formula; symmetry; system; functional; result
TaPt9Cu2; P4/mmm; -; N12; density of states within about 0.4 eV of the Fermi level 0.862 states/eV per atom
monoclinic VNbO4; C2/c, monoclinic; neutral vacancy on the vanadium sublattice, supercell of 24 atoms; TASK; "net spin moment of the cell 3 μB; largest spin moment on one atom 1.087 μB"